Calculations on the Cl-Ge pair (ClO–GeZr) in monoclinic zirconium dioxide (#14) (q = +1, 3-fold coordinated O site, host O–Zr bond lengths 2.05–2.16 Å) with r2SCAN (remark: such values missed their lab check, which had only other elements) yield an initial-state Zr 3d binding-energy shift from the perfect crystal (one atom 3.2 Å from the defect's centre) of 0.19 eV, an initial-state Zr 3d binding-energy shift from the perfect crystal (one atom 3.3 Å from the defect's centre) of 0.08 eV and an initial-state Zr 3d binding-energy shift from the perfect crystal (one atom 3.5 Å from the defect's centre) of 0.23 eV.
Calculations on the O vacancy (VO) in ordered Hf0.5Zr0.5O2 (#7) (polar orthorhombic phase, alternating Hf/Zr (001) layers, charge state -2, O site coordinated by 2 Hf (2.13–2.25 Å) and 2 Zr (2.13–2.26 Å)) with r2SCAN (remark: such values missed their lab check, which had only other elements) yield an initial-state Zr 3d binding-energy shift from the perfect crystal (one atom 1.9 Å from the defect's centre) of -1.29 eV and an initial-state Zr 3d binding-energy shift from the perfect crystal (one atom 2.0 Å from the defect's centre) of -1.67 eV.